DFT results

bare Mo(110), band of the C-H stretch of CH bonded to two C and three Mo (mixed with the C-H stretch of CH bonded to two C, Mo and Pt; the higher in wavenumber of 2 such; one mode per cell) at the reacting site after the step Pt(MeCp)Me3 → Pt(MeCp)Me2* + Me*, 1.1 nm² cell by rev-vdW-DF2 (remark: not checked against measurements; other bonds also changed, which the equation doesn't show; the product may have lower forms) → infrared intensity per cell for polarization perpendicular to the surface 0.0 km/mol
OH-terminated α-Al2O3(0001) with 15.3 bridging OH nm⁻², band of the Al-O stretch of OH bonded to two Al (one mode per cell) at the reacting site after the step O-SiMe3* + AlMe3 → O-AlMe2* + SiMe4 (earlier: SiMe3(NMe2) binds at O-H and loses NMe2 as HNMe2), 1.4 nm² surface cell by rev-vdW-DF2 (remark: not checked against measurements; the product may have lower forms; less sure, as it couples to atoms that were held) → infrared intensity per cell for polarization perpendicular to the surface 18 km/mol
Si(100)-(2×1):H with one H bonded to each Si of every dimer, band of the Si-H stretch of SiH bonded to three Si (the higher in wavenumber of 2 such; 2 modes per cell) at the reacting site after the step Si-H* + Mo(NtBu)2(NMe2)2 → Si-Mo(NtBu)2(NMe2)* + HNMe2, 1.2 nm² surface cell by PBEsol (remark: not checked against measurements; the product may have lower forms; rough, from few k-points) → in-plane infrared intensity Ix + Iy per cell 51 km/mol
β-Si3N4(0001) with surface densities of 6.0 nm⁻² for NH2 and 6.0 nm⁻² for NH, band of the antisymmetric N-H stretch of weakly hydrogen-bonded NH2 bonded to Si (one mode per cell) at the reacting site before the step N-H* + SiCl4 → N-SiCl3* + HCl, 1.5 nm² surface cell by rev-vdW-DF2 (remark: not checked against measurements) → infrared intensity per cell for polarization perpendicular to the surface 3.7 km/mol
amorphous SiO2 with 4.1 OH/nm², band of the C-C stretch of CH3 bonded to C (the lower in wavenumber of 2 such; 2 modes per cell) at the reacting site after the step O-H* + SiMe3(NEt2) → O-SiMe2(NEt2)* + CH4, 1.5 nm² surface cell by PBEsol (remark: not checked against measurements; one small patch, and a learned potential made the glass; the product may have lower forms) → infrared intensity per cell for polarization perpendicular to the surface 0.4 km/mol
amorphous InGaZnO4 with 6.9 OH per nm², band of the Mo-Cl stretch of Cl bonded to Mo (mixed with the In-O stretch of OH bonded to Ga and In; one mode per cell) at the reacting site before the step O-MoO2Cl* + H2O → O-MoO2(OH)* + HCl (earlier: MoO2Cl2 binds at O-H and loses Cl as HCl), 1.2 nm² cell by PBEsol (remark: not checked against measurements; one small patch, and a learned potential made the glass; less sure, as it couples to atoms that were held; rough, from few k-points) → in-plane infrared intensity Ix + Iy per cell 11 km/mol
adsorbate-free Ru(0001), band of the Si-C stretch of CH3 bonded to Si (one mode per cell) at the reacting site before the step SiMe3* → SiMe2* + Me* (earlier: SiMe3(NMe2) dissociates at its bond to NMe2), 1.0 nm² surface cell by PBEsol (remark: not checked against measurements) → infrared intensity per cell for polarization perpendicular to the surface 1.6 km/mol
bare Ir(111), band of the antisymmetric C-H stretch of CH3 bonded to Ir (2 modes per cell) at the reacting site after the step Pt(MeCp)Me3 → Pt(MeCp)Me2* + Me*, 1.0 nm² cell by rev-vdW-DF2 (remark: not checked against measurements; other bonds also changed, which the equation doesn't show; the product may have lower forms) → infrared intensity per cell for polarization perpendicular to the surface 0.0 km/mol
pristine Ge(100) in the p(2×2) asymmetric-dimer structure, band of the Mo-O stretch of O bonded to Ge and Mo (one mode per cell) at the reacting site before the step MoO2Cl* → MoO2* + Cl* (earlier: MoO2Cl2 dissociates at its bond to Cl), 1.3 nm² surface cell by rev-vdW-DF2 (remark: not checked against measurements) → infrared intensity per cell for polarization perpendicular to the surface 0.5 km/mol
AlN(10-10), with one NH2 on each top Al and one H on each top N, band of the antisymmetric N-H stretch of hydrogen-bonded NH2 bonded to Al and Hf (one mode per cell) at the reacting site after the step N-H* + N-Hf(NH2)3* → (N)2Hf(NH2)2* + NH3 (earlier: HfCl4 binds at N-H and loses Cl as HCl, then NH3 replaces the grafted group's Cl with NH2, releasing HCl (three times)), 0.9 nm² cell by r²SCAN+rVV10 (remark: not checked against measurements; the product may have lower forms) → infrared intensity per cell for polarization perpendicular to the surface 0.0 km/mol
hydroxylated m-HfO2(-111) with 2.3 terminal and 2.3 bridging OH groups per nm², band of the O-H stretch of hydrogen-bonded OH bonded to two Hf (2 modes per cell) at the reacting site before the step O-H* + SiCl4 → O-SiCl3* + HCl, 1.3 nm² surface cell by rev-vdW-DF2 (remark: not checked against measurements) → infrared intensity per cell for polarization perpendicular to the surface 74 km/mol